Computed values

* ilmenite-type zinc metatitanate, R-3 configuration, 25% heteroatomic pairs: HSE06 volume 10 Å^3/atom
* Fe2Pd2Ni5 (C2/m): EAM (force field) volume 12 Å^3/atom
* orthorhombic VMo3Te8 (Imm2, no. 44): rev-vdW-DF2 volume 25 Å^3/atom
* orthorhombic FePd3Co2 (Pmm2, no. 25): GGA-PBEsol volume 13 Å^3/atom
* orthorhombic Ag3RbI6 (Cmmm, no. 65), under 3 GPa: PET-OMAD-S (machine-learned potential) volume 32 Å^3/atom
* orthorhombic Ga10N8AsP (C222, no. 21): r²SCAN volume 13 Å^3/atom
* CBrN (P4/nmm), at 1 GPa: r2SCAN+D3(BJ) volume 20 Å^3/atom
* NbV4Rh (F-43m), -1.5% uniaxial strain along [001]: HSE06 volume 14 Å^3/atom
* trigonal MnAcTeO6 (P312, no. 149): SevenNet-0 (machine-learned potential) volume 15 Å^3/atom
* tetragonal AgZrSc4 (P4/mmm, no. 123), under biaxial strain of +2.4% in the (001) plane: GGA-PBEsol volume 22 Å^3/atom
* NiGe4 (P3121): SevenNet-0 (machine-learned potential) volume 17 Å^3/atom
* rhombohedral AuPtRh2Mg4 (R-3m, no. 166), under biaxial strain of -0.5% in the (0001) plane: PET-OMAD-S (machine-learned potential) volume 15 Å^3/atom